DFT results

bare Cu(111), (cyclopentadienyl)trimethoxohafnium adsorbed on a full inhibitor layer of acetic acid (bound by AcOH → C2H3O2* + ½ H2; 6.7 per nm²), 1.48 nm² cell / rev-vdW-DF2//r2SCAN+rVV10 (remark: not checked against measurements) / molecular adsorption energy (negative if bound) -0.38 eV
clean (110) surface of tungsten, reaction [C4H7O]* + MoF6 → F* + [C4H7O]MoF5* at a full inhibitor layer of butanal (bound by butanal → C4H7O* + ½ H2; 4.0 per nm²), surface cell area 1.48 nm², p = 10 Pa / transition-state theory on r2SCAN+rVV10 (remark: not checked against measurements; from a constrained structure, not a true saddle; the top may be a constrained point on the way into the layer; with estimated vibrations) / log10 of the reverse rate constant in s⁻¹ (400 °C) 4.4
amorphous HfO2 with 6.7 OH per nm², reaction O-H* + InCp → O-In* + CpH (InCp = (cyclopentadienyl)indium) at a full inhibitor layer of (dimethylamino)trimethylsilane (bound by SiMe3(NMe2) + H* → SiC3H9* + C2H7N; 2.5 per nm²), less one molecule per cell,, 1.19 nm² cell / rev-vdW-DF2//r2SCAN+rVV10 (remark: not checked against measurements; one patch of a glass that a learned potential made) / transition-state energy (relative to the separated reactants) 0.13 eV / activation barrier (from the adsorbed state) 0.75 eV / shift of the transition-state energy by the inhibitor (inhibited less uninhibited surface, each at its best site) 0.14 eV / reaction energy (from the separated reactants to the adsorbed products) -0.47 eV / reaction energy (from the separated reactants to the separated products) -0.08 eV
TiN(111), with a full layer of O in the places of the next N, and H on one O in three, carrying the product of O-H* + Ru(tmm)(CO)3 → O-Ru(CO)3(tmm·H)*, reaction Ru(CO)3(tmm·H)* + H2 → RuH(CO)3(tmm·H)* + H* (with that H on an atom that held the fragment), simulation cell cross-section 0.93 nm² / rev-vdW-DF2//r2SCAN+rVV10 (remark: not checked against measurements; a product has no bond to the surface, and might desorb; other bonds change too; the precursor's own reaction is doubtful; the reference surface relaxed to a lower form) / reaction energy (from the separated reactants to the adsorbed products) -0.34 eV
bare Ru(0001), reaction [C6H5N]H* + Rh(acac)3 → [C6H5N]Rh(acac)2* + Hacac (Rh(acac)3 = tris(acetylacetonato)rhodium) at a full inhibitor layer of aniline (bound by aniline → C6H6N* + ½ H2; 1.9 per nm²), 1.57 nm² cell, gas at 10 Pa / transition-state theory on optB88-vdW//r2SCAN+rVV10 (remark: not checked against measurements; the top may be a constrained point on the way into the layer; with estimated vibrations) / log10 of the rate constant of the reaction from the adsorbed state in s⁻¹ (250 °C) -1.9
a-SiO2 with an OH site density of 4.1 sites/nm², tris(methylcyclopentadienyl)yttrium adsorbed on a full inhibitor layer of (dimethylamino)trimethylsilane (bound by SiMe3(NMe2) + H* → SiC3H9* + C2H7N; 2.8 per nm²), less one molecule per cell,, simulation cell cross-section 1.45 nm² / r2SCAN+rVV10 (remark: not checked against measurements; one patch of a glass that a learned potential made; the slab has a lower form) / molecular adsorption energy (negative if bound) -0.94 eV
amorphous Si3N4 with 4.3 NH2 and 4.3 NH per nm², HfCl4 adsorbed on a full inhibitor layer of pinacolborane (bound by HBpin + H* → BC6H12O2* + H2; 1.7 per nm²), 1.16 nm² cell / r2SCAN+rVV10 (remark: not checked against measurements; one patch of a glass that a learned potential made; the slab has a lower form) / molecular adsorption energy (negative if bound) -1.62 eV
a-Al2O3 with an OH site density of 7.2 sites/nm², reaction WOCl4 → WOCl3* + Cl* at a full inhibitor layer of aniline (bound by aniline + OH* → C6H6N* + H2O; 4.5 per nm²), surface cell area 1.11 nm², p = 10 Pa / transition-state theory on rev-vdW-DF2//r2SCAN+rVV10 (remark: not checked against measurements; from a constrained structure, not a true saddle; one patch of a glass that a learned potential made; the slab has a lower form; with estimated vibrations) / log10 of the rate constant of the reaction from the adsorbed state in s⁻¹ (400 °C) -22.3